| Formula | Case | Theory | Bader charge on Mo in the ground state [e] | QTAIM charge of Mo in the presence of the core hole, including the hole's charge [e] |
|---|---|---|---|---|
| bare Mo(110) | surface Mo atom (bonded to 10 Mo, and to F of the adsorbate; level with the adsorbate-free surface's top heavy atom; one of 3 alike) beside adsorbed atomic F, coverage 0.89 per nm² | r2SCAN on r2SCAN+rVV10 geometries | 0.13 | -0.27 |